KSbO2 in R-3m, no. 166 by MACE-MPA-0 (machine-learned potential) -> C44 27.37 GPa, Poisson's ratio ν_H in the Hill approximation 0.303, longitudinal sound velocity v_l (polycrystalline) 4.979 km s⁻¹, v_t (polycrystal) 2.645 km s⁻¹, θ_D^el 340.1 K
WMoS2Te2 in P-6m2, no. 187 by PET-OMAD-S+D3(BJ) (machine-learned potential) -> C44 31.62 GPa, Poisson's ratio ν_H in the Hill approximation 0.239
Hg6S5Se in P-4m2, no. 115, in the Cd6S5Se lattice by PBEsol (remark: doubtful) -> C44 19.88 GPa, Poisson's ratio ν_H in the Hill approximation 0.411, longitudinal sound velocity v_l (polycrystalline) 3.250 km s⁻¹, v_t (polycrystal) 1.261 km s⁻¹, θ_D^el 145.1 K
LiBiCl6 in R-3 by PET-MAD-S 1.6 (machine-learned potential) -> C44 10.61 GPa, Poisson's ratio ν_H in the Hill approximation 0.228, longitudinal sound velocity v_l (polycrystalline) 2.881 km s⁻¹, v_t (polycrystal) 1.710 km s⁻¹, θ_D^el 191.9 K